{"compound": "platinum indium silicide (Pt5InSi)", "space_group": "P4/mmm, no. 123", "method": "DFT-r2SCAN", "ω_p [eV]": 4.61, "rms electron group velocity at E_F [×10⁵ m/s]": 5.51, "ρ·λ [×10⁻¹⁶ Ω m²]": 14.3, "lowest Drude plasma frequency [eV]": 4.25, "ħω_p (max) [eV]": 4.79, "resistivity–mean free path product along the best axis [×10⁻¹⁶ Ω m²]": 13.6}
{"compound": "Al2GeTe4", "space_group": "I-4, no. 82", "method": "r²SCAN+rVV10", "ΔE(VB1–VB2) [eV]": 1.40}